Computed values

Formula  Symmetry  Theory  Remark  Result
WAg8  I4/mmm  DFT (r2SCAN)  -  density 11.23 g/cm³; mean distance to the nearest neighbour 2.812 Å; lattice constant a 10.49 Å; lattice constant c 2.812 Å; mean distance from the W site to its 12 nearest neighbours 2.942 Å
Rb2NaInCl4  P2/m  DFT (r2SCAN)  -  density 2.947 g/cm³; mean distance to the nearest neighbour 3.062 Å; lattice constant a 7.668 Å; lattice constant b 4.468 Å; lattice constant c 7.845 Å; β of the conventional cell 109.2 °
CsRbBi2F8  C2  DFT (PBEsol)  -  density 5.784 g/cm³; mean distance to the nearest neighbour 2.397 Å; lattice constant a 15.18 Å; lattice constant b 4.170 Å; lattice constant c 7.241 Å; β of the conventional cell 99.08 °
MoSi  P4/nmm  DFT (r2SCAN)  -  density 7.380 g/cm³; mean distance to the nearest neighbour 2.575 Å; lattice constant a 3.184 Å; lattice constant c 5.508 Å; mean distance from the Si site to its 14 nearest neighbours 2.793 Å
Cs₂SCl₆  Fm-3m  DFT (r2SCAN)  -  density 3.114 g/cm³; mean distance to the nearest neighbour 2.628 Å; lattice constant a 10.29 Å; mean distance from the S site to its 6 nearest neighbours 2.337 Å
Pb₄GeS₃Se₂  I4mm  hybrid DFT (HSE06)  -  density 7.114 g/cm³; mean distance to the nearest neighbour 2.783 Å; lattice constant a 4.211 Å; lattice constant c 30.43 Å; mean distance from the Ge site to its 6 nearest neighbours 2.969 Å
Hf₂Zr₃TiN₆  P-62m  DFT (r2SCAN)  -  density 9.164 g/cm³; mean distance to the nearest neighbour 2.242 Å; lattice constant a 5.426 Å; lattice constant c 5.419 Å; mean distance from the Ti site to its 6 nearest neighbours 2.229 Å
Ta₄Pd₅Au  Cmmm  DFT (r2SCAN)  -  density 14.99 g/cm³; mean distance to the nearest neighbour 2.781 Å; lattice constant a 4.012 Å; lattice constant b 20.06 Å; lattice constant c 3.999 Å; mean distance from the Au site to its 12 nearest neighbours 2.870 Å
ordered In₀.₅Ga₀.₂₅Al₀.₂₅As  R3m  DFT (r2SCAN)  -  density 5.079 g/cm³; mean distance to the nearest neighbour 2.501 Å; lattice constant a 4.163 Å; lattice constant c 40.90 Å; mean distance from the As site to its 4 nearest neighbours 2.553 Å
V₂PdAsS₄  P-3m1  DFT (r2SCAN)  -  density 5.130 g/cm³; mean distance to the nearest neighbour 2.339 Å; lattice constant a 3.150 Å; lattice constant c 15.49 Å; mean distance from the As site to its 2 nearest neighbours 2.559 Å
Mg2Ge2PBi3  C2  DFT (r2SCAN)  -  density 5.759 g/cm³; mean distance to the nearest neighbour 2.551 Å; lattice constant a 13.37 Å; lattice constant b 6.512 Å; lattice constant c 6.271 Å; β of the conventional cell 115.9 °
TaMnIrRh  Pmmm  DFT (PBEsol)  -  density 15.74 g/cm³; mean distance to the nearest neighbour 2.691 Å; mean distance from Ir to its 12 nearest neighbours 2.706 Å; mean distance from Rh to its 12 nearest neighbours 2.706 Å
Nb2TiSiC4  P3m1  DFT (r2SCAN)  -  density 4.956 g/cm³; mean distance to the nearest neighbour 1.994 Å; lattice constant a 3.291 Å; lattice constant c 11.07 Å; mean distance from the Nb site to its 4 nearest neighbours 2.067 Å
MgTaNi2  P4/mmm  DFT (r2SCAN)  -  density 9.062 g/cm³; mean distance to the nearest neighbour 2.618 Å; lattice constant a 3.086 Å; lattice constant c 6.209 Å; mean distance from the Ni site to its 14 nearest neighbours 2.859 Å
ordered Sr₀.₅Ca₀.₅Te  R-3m  DFT (r2SCAN)  -  density 4.525 g/cm³; mean distance to the nearest neighbour 3.249 Å; lattice constant a 4.630 Å; lattice constant c 22.70 Å; shortest distance from Ca to another atom 3.221 Å
chromium ditelluride  P6₃/mmc  r2SCAN+rVV10  not the ground state; doubtful  density 6.892 g/cm³; mean distance to the nearest neighbour 2.620 Å; lattice constant a 3.474 Å; lattice constant c 14.16 Å; mean distance from the Cr site to its 6 nearest neighbours 2.620 Å
Mg₄PdAu₃Al₂  C2  DFT (r2SCAN)  -  density 7.674 g/cm³; mean distance to the nearest neighbour 2.632 Å; lattice constant a 8.912 Å; β of the conventional cell 117.8 °; mean distance from Pd to its 10 nearest neighbours 2.762 Å; mean distance from Au to its 10 nearest neighbours 2.801 Å
MgBe₂F₆  P-31m  DFT (r2SCAN)  -  density 3.409 g/cm³; mean distance to the nearest neighbour 1.769 Å; lattice constant a 4.499 Å; lattice constant c 4.343 Å; mean distance from the Be site to its 6 nearest neighbours 1.739 Å
Ru3Pt  Pm-3m  DFT (r2SCAN)  -  density 14.81 g/cm³; mean distance to the nearest neighbour 2.703 Å; lattice constant a 3.823 Å; mean distance from Pt to its 12 nearest neighbours 2.703 Å; mean distance from Ru to its 12 nearest neighbours 2.703 Å
FeGaGe  F-43m  DFT (r2SCAN)  -  density 7.460 g/cm³; mean distance to the nearest neighbour 2.429 Å; lattice constant a 5.609 Å; mean distance from the Fe site to its 8 nearest neighbours 2.429 Å
Cd₂GaPN₄  Pmn2₁  DFT (r2SCAN)  -  density 6.429 g/cm³; mean distance to the nearest neighbour 1.833 Å; lattice constant a 6.172 Å; lattice constant b 5.972 Å; lattice constant c 5.347 Å; mean distance from the Ga site to its 4 nearest neighbours 1.961 Å
CsNa₂I₃  P-3m1  hybrid DFT (HSE06)  -  density 3.744 g/cm³; mean distance to the nearest neighbour 3.388 Å; lattice constant a 4.835 Å; lattice constant c 12.26 Å; mean distance from the Na site to its 6 nearest neighbours 3.311 Å
RbInBr₆  P1  DFT (r2SCAN)  -  density 3.463 g/cm³; mean distance to the nearest neighbour 2.628 Å; lattice constant a 6.431 Å; lattice constant b 6.884 Å; lattice constant c 7.708 Å; mean distance from the In site to its 4 nearest neighbours 2.528 Å
Hf₃Pt₂SSe₉  P3m1  r2SCAN+rVV10  -  density 7.826 g/cm³; mean distance to the nearest neighbour 2.588 Å; lattice constant a 3.718 Å; lattice constant c 29.57 Å; mean distance from the Pt site to its 6 nearest neighbours 2.512 Å